DFT results

Task: estimate the HSE06 result for a neutral Pt vacancy in PtAu4Ag [Cmmm] (36-atom cell, from the pure elements) (remark: doubtful: it includes the strain energy of another functional's geometry).
Answer: defect formation energy 0.7 eV

Q: What does SevenNet-l3i5 (machine-learned potential) give for Cs₂AgCuCl₆ [I4/mmm]?
A: The K0 is 14 GPa.

Q: What does r2SCAN give for a ZrCuGa(100) slab [Pnma] (12.9-Å-thick slab)?
A: The electronic DOS in a window of about ±0.2 eV centered on the Fermi energy is 0.757 states/eV per atom.

Q: What does HSE06 give for Mg4TeS3 [Cm]?
A: The ΘD (elastic) is 298.0 K.

Task: estimate the r2SCAN result for a Ti₃Nb₂(001) slab [I4/mmm] (21.8-Å-thick slab).
Answer: surface energy σ 1.7 J/m^2

Q: What does r2SCAN+rVV10 give for Te replacing I (TeI) in BaH₄O₂I₂ [C2/c] (site fraction 1/8) (remark: doubtful: it includes the strain energy of another functional's geometry)?
A: The substitution energy E_sub is 2.5 eV.

Task: estimate the PET-OMAD-S (machine-learned potential) result for Ta₆WMo₅ [Immm].
Answer: formation energy per atom -0.2 eV atom⁻¹

Q: What does TM give for FeCo₃N₄ [P4̄3m]?
A: The electronic DOS in a window of about ±0.4 eV centered on the Fermi energy is 0.681 states/eV per atom.

Q: What does HSE06 give for V₅Au [Cmmm]?
A: The calculated band-gap energy is 0.0 eV.

Q: What does r2SCAN give for a neutral Cu-on-Al antisite in CuZn2Al [I4/mmm] (36-atom cell)?
A: The mean radial shift ⟨Δr⟩ of the defect's first neighbours (negative if inward) is -0.032 Å and the greatest distance moved by any host atom is 0.055 Å.

Task: estimate the PBEsol+DMFT result for Ti₄MoAl₃ [I4/mmm].
Answer: calculated band-gap energy 0.0 eV

Task: estimate the PBEsol result for Ta replacing Nb (TaNb) (12-fold site) in Nb₅Se₄ [I4/m] (site fraction 1/15).
Answer: substitution energy E_sub 0.2 eV

Q: What does r2SCAN give for Ag replacing Mg (AgMg) in MgScZnIn [F4̄3m] (site fraction 1/8)?
A: The a-axis length is 6.815 Å, the ⟨dNN⟩ (dopant site, 8-fold coordination) is 2.908 Å and the volume change per atom is -0.604 %.

Task: estimate the OFR2 result for Ge replacing C (Ge_C) in 211 MAX phase V₂AlC (site fraction 1/8).
Answer: electronic DOS in a window of about ±0.4 eV centered on the Fermi energy 0.623 states/eV per atom

Task: estimate the r2SCAN+rVV10 result for Cu₁₀In₅B₅As₂S₁₈ [P1] (middle impurity pair).
Answer: pairwise interaction energy ΔE_int (positive = repulsive) -0.261 eV

Task: estimate the GAM result for Hf₂Ti₂Al₃ [Cmmm].
Answer: electronic DOS in a window of about ±0.4 eV centered on the Fermi energy 0.589 states/eV per atom